## (2×1)-reconstructed Si(100) surface with each dimer atom capped by a single H, band of the Si-H stretch of SiH bonded to Ru and three Si (one mode per cell) at the reacting site after the step Si-H* + RuCp2 → Si-Ru(C5H5)* + CpH, 1.2 nm² cell
DFT-PBEsol results
remark: not checked against measurements; the product may have lower forms
out-of-plane IR intensity per cell: 9.6 km/mol

## a-SiO<sub>2</sub> surface at a coverage of 4.1 OH/nm², band of the antisymmetric Si-O stretch of OH bonded to Si (mixed with the bend of OH bonded to Si; motion of the slab's own bonds; one mode per cell) at the reacting site before the step O-H* + SiMe3Cl → O-SiMe3* + HCl, 1.5 nm² cell
rev-vdW-DF2 results
remark: not checked against measurements; one small patch, and a learned potential made the glass
out-of-plane IR intensity per cell: 29 km/mol